Simulation summary

crystal  method  formation enthalpy [eV/atom]  lab value
B1 CaS  HSE06+D3  -2.49  formation enthalpy -482 kJ/mol (cubic)